Formula & Space group & Method & Maximum longitudinal piezoelectric modulus e [C m⁻²] & Longitudinal d_max [pC/N] & Maximum shear piezoelectric coefficient d [pC/N] & Hydrostatic charge coefficient dh (absolute value) [pC/N] & Highest longitudinal piezoelectric coefficient g [mV m/N] & Maximum thickness-mode electromechanical coupling coefficient k_t² [%] \\
\hline
BeGeN₂ & I4̄2d & DFT-r2SCAN & 0.08 & 0.2 & 0.5 & 0.0 & 2.3 & 0.0 \\
SbP₃O₉ & Cc & DFT-r2SCAN & 0.84 & 10.7 & 17.8 & 14.3 & 114 & 8.5 \\
Zr-Au-In compound ZrAuIn & F4̄3m & DFT-r2SCAN & 0.29 & 2.2 & 3.9 & 0.0 & 10.7 & 0.2 \\
CuInGeSe4 & I-4 & r2SCAN+rVV10 and r2SCAN & 0.21 & 4.3 & 13.5 & 0.0 & 43.4 & 0.6 \\
GaPO₃Se & P1 & DFT-r2SCAN & 0.37 & 6.5 & 17.4 & 3.7 & 146 & 3.5 \\
BaYMgNbO6 & P1 & DFT-r2SCAN & 1.24 & 7.5 & 9.5 & 4.9 & 38.8 & 3.8 \\
Cu2ZnGeTe2S2 & C2 & DFT-r2SCAN & 0.13 & 1.6 & 3.6 & 0.5 & 12.9 & 0.1 \\
melilite-type Eu₂MnSi₂O₇ & - & PBEsol+U & 0.07 & 0.8 & 3.0 & 0.0 & 8.7 & 0.0 \\